Formula	Space group	System	Functional	Remark	Result
Si(100)-(2×1), with one H on each dimer atom	-	Hf atom (in Cl3Hf; bonded to 3 Cl, and to Si of the surface) of the adsorbed product of the step Si-H* + HfCl4 → Si-HfCl3* + HCl, coverage 0.85 per nm²	r2SCAN on r2SCAN+rVV10 geometries	the product may have lower forms; less sure, as electrons probably drifted into a level that the hole pulls down	Hf Bader charge (core-hole state, incl. hole charge) 1.81 e; change in adsorbate Bader electron population from the ground state to the core-hole state (overestimates electron transfer) 0.75
monoclinic HfO2	P2_1/c	defect pair of sulfur at the oxygen position and an oxygen-site vacancy, defect charge +2, O site with CN = 3, host d(O–Hf) = 2.04–2.14 Å	r²SCAN	-	Bader atomic charge at a single Hf site (distance to defect centre: 2.0 Å) 2.53 e; Bader atomic charge at a single O site (distance to defect centre: 2.5 Å) -1.30 e; Bader atomic charge at a single O site (distance to defect centre: 2.6 Å) -1.36 e; q_Bader(Hf) averaged over 3 atoms 2.7 Å from the defect center 2.59 e; Bader atomic charge at a single O site (distance to defect centre: 2.8 Å) -1.33 e; Bader atomic charge at a single O site (distance to defect centre: 3.0 Å) -1.37 e